Simulation summary

According to r2SCAN+rVV10, Li2PaBr6 in P-31m has a magnitude of the Pa spin magnetic moment with spin-orbit coupling of 0.90 μ_B and a total spin mag. moment incl. SO coupling of 0.93 μB per formula unit.

According to r2SCAN meta-GGA, double perovskite strontium iron rhenium oxide in I4/m has a magnitude of the Fe spin magnetic moment with spin-orbit coupling of 3.73 μ_B, a magnitude of the Re spin magnetic moment with spin-orbit coupling of 0.66 μ_B and a total spin mag. moment incl. SO coupling of 3.05 μB per formula unit.

According to r2SCAN+rVV10, Tl2TaCl6 in C2/m has a magnitude of the Ta spin magnetic moment with spin-orbit coupling of 0.51 μ_B.

At the r2SCAN+rVV10 level, NpGeI6 in C2/m shows a magnitude of the Np spin magnetic moment with spin-orbit coupling of 3.01 μ_B.

At the r2SCAN+rVV10 level, HfVS4 in C2/m shows a magnitude of the V spin magnetic moment with spin-orbit coupling of 1.15 μ_B and a total spin mag. moment incl. SO coupling of 1.01 μB per formula unit.

At the r2SCAN meta-GGA level, Ta3VO8 in Cm shows a magnitude of the V spin magnetic moment with spin-orbit coupling of 1.86 μ_B.

According to r2SCAN+rVV10, Pt2CrS6 in C2/m has a magnitude of the Cr spin magnetic moment with spin-orbit coupling of 2.61 μ_B and a total spin mag. moment incl. SO coupling of 2.50 μB per formula unit.

At the r2SCAN+rVV10 level, In2NpBr4F2 in C2/m shows a magnitude of the Np spin magnetic moment with spin-orbit coupling of 2.41 μ_B and a total spin mag. moment incl. SO coupling of 2.88 μB per formula unit.

According to r2SCAN+rVV10, VTeS in P3m1 has a magnitude of the V spin magnetic moment with spin-orbit coupling of 1.39 μ_B.

At the r2SCAN+rVV10 level, AgAu2F8 in P-1 shows a magnitude of the Ag spin magnetic moment with spin-orbit coupling of 0.52 μ_B.

According to r2SCAN meta-GGA, Ba2BiCoO6 in I4/mmm has a magnitude of the Co spin magnetic moment with spin-orbit coupling of 2.70 μ_B.

At the r2SCAN+rVV10 level, AmBr2F in Cm shows a magnitude of the Am spin magnetic moment with spin-orbit coupling of 5.27 μ_B.